DFT results

Ni2RuCoSi2 (Pmn21) / vdW-DF-C09 / density of states N(E) averaged over approximately E_F ± 0.4 eV: 0.811 states/eV per atom / largest on-site spin moment: 0.008 μ_B
Mo5CrZrP4 (Amm2) / AM05 (remark: doubtful: it includes the strain energy of another functional's geometry) / enthalpy of formation: -0.66 eV/atom
Cd2Ge2P3As (C2) / GAM / volume per atom: 24.2 Å³/atom
SnBe2SiSb4 (I-4) / HSE06 / calculated band gap: 0.54 eV
La2PdIn2 (C2/m), (010) surface, 8.0 Å film / r²SCAN / density of states N(E) averaged over approximately E_F ± 0.2 eV: 0.752 states/eV per atom
Ge5Si11 (Cm), Pb-for-Si substitution (Pb_Si) (site 11 of 11), 1-in-22 replacement / HSE06 / substitution energy: 1.34 eV
HfSbSe4 (C2/m), ultrathin sheet, 2-layer-thick film / optB88-vdW / density of states N(E) averaged over approximately E_F ± 0.2 eV: 0.429 states/eV per atom
YPtAu2 (I4/mmm), (100) surface, 4.1 Å film / PBEsol / surface energy per unit area: 1.46 J m-2
HgPF6Br, ultrathin sheet / HSE06 / calculated energy gap between occupied and unoccupied states: 3.717 eV
BaAu8Zn4 (C2/m), Pt substituting for Au (14-fold site), 1 in 16 / r²SCAN / density of states N(E) averaged over approximately E_F ± 0.4 eV: 0.275 states/eV per atom
CoCuSn2 (P-6m2), (11-20) surface, 10.0 Å film / PBEsol / total magnetic moment per atom: 0.05 μB per atom
NiPt2CoFe6 (P4mm), (110) slab, 7.7 Å thick film / HSEsol (remark: doubtful: it includes the strain energy of another functional's geometry) / surface energy per unit area: 2.35 J m-2
PbCdSe2 (P63mc), (10-10) surface, 3.7 Å film / PET-OMat-S (machine-learned potential) / surface energy per unit area: 0.22 J m-2
C11b Cr2Al (I4/mmm), Be substituting for Al, 1 in 9 / r²SCAN / density of states N(E) averaged over approximately E_F ± 0.4 eV: 0.720 states/eV per atom
In3CuIr2Mg3 (P-62m) / r²SCAN / density of states N(E) averaged over approximately E_F ± 0.4 eV: 0.386 states/eV per atom
Ag3AuLa3 (Imm2), (100) slab, 9.3 Å thick film / r2SCAN+SOC (remark: doubtful: it includes the strain energy of another functional's geometry) / surface energy per unit area: 0.90 J m-2
HgIn2PbCl4 (C2/m), (010) surface, 6.5 Å film / r2SCAN+SOC (remark: doubtful: it includes the strain energy of another functional's geometry) / surface energy per unit area: 0.21 J m-2
Cu3AgSr2P4 (P-4m2), neutral P vacancy (V_P) (site 2 of 3), 30-atom supercell, referenced to the pure elements / r2SCAN+SOC (remark: doubtful: it includes the strain energy of another functional's geometry) / defect formation energy: 0.14 eV
Zr4CO (Pnc2), neutral Zr self-interstitial (Zr_i), supercell size: 24 atoms / r2SCAN+SOC / density of states N(E) averaged over approximately E_F ± 0.4 eV: 0.584 states/eV per atom
Sn2Ga3PtCa3 (P-62m), (10-10) slab, 6.2 Å thick film / r²SCAN / work function Φ: 3.59 eV
rhombohedral Bi2Te3, ultrathin sheet, 1L / r2SCAN+D3(BJ) / ionization energy: 5.61 eV [experiment: Bi2Te3 (R-3m): ionisation energy 5.3 eV (photoemission threshold)]
Nb2TiC2 (C2/c), P-for-C substitution (P_C), 1-in-12 replacement / r2SCAN+SOC / density of states N(E) averaged over approximately E_F ± 0.4 eV: 0.511 states/eV per atom
InCuPd2Sc4 (R-3m), (10-10) slab, 4.1 Å thick film / r²SCAN / work function Φ: 3.30 eV
Th2NSbO, thin (100)-oriented layer, ~10 Å thick, outermost Th replaced by Ce / PBEsol / mean distance to the closest neighbouring atom: 2.446 Å / thickness d from the bottommost to the topmost atom: 7.914 Å / substituent–host NN distance in the slab: 2.143 Å
Hg4SSe2Te (Pmm2), I-for-Se substitution (I_Se), 1-in-8 replacement / r²SCAN / a-axis lattice constant: 4.443 Å / lattice parameter b: 8.873 Å / unit cell dimension c: 6.253 Å / mean dopant-site bond length (CN = 4): 3.138 Å / relative variation of the volume per atom: 2.834 %
Ge2Si (P-3m1), P-for-Ge substitution (P_Ge) (site 1 of 4), 1-in-24 replacement / r²SCAN / calculated max. energy gap near E_F: 0.320 eV / calculated energy gap between occupied and unoccupied states: 0.000 eV
MoTaSe4, Sb-for-Se substitution (Sb_Se) (next to 3 Ta) in a sheet, 1-in-24 replacement / r²SCAN / a-axis lattice constant: 3.377 Å / lattice parameter b: 11.80 Å / thickness d from the bottommost to the topmost atom: 3.752 Å / mean dopant-site bond length (CN = 3): 2.898 Å / areal strain based on area per atom: -0.158 %
C15 Mo2Zr, neutral Zr vacancy (V_Zr), supercell size: 24 atoms / r²SCAN / reflectivity R(λ = 589 nm): 64.10 % / real refractive index (589 nm): 3.857 / optical constant k at λ = 589 nm: 4.403 / real refractive index (193 nm): 1.034 / optical constant k at λ = 193 nm: 2.764
GdCsS2 (P63/mmc) / HSE06 / calculated max. energy gap near E_F: 2.907 eV / calculated energy gap between occupied and unoccupied states: 2.907 eV / largest on-site spin moment: 7.019 μ_B
Bi4AgCuPt2 (P2/m) / r²SCAN / volume per atom: 23.5 Å³/atom
Au3Lu, thin (100)-oriented layer, ~7 Å thick, outermost Au replaced by Ag / HSE06 / work function Φ: 4.01 eV
CoIr4 (C2/m) / PBEsol+DMFT / largest paramagnetic-state d-shell local moment at long times: 0.581 μ_B / largest instantaneous d-shell moment m_inst: 1.594 μ_B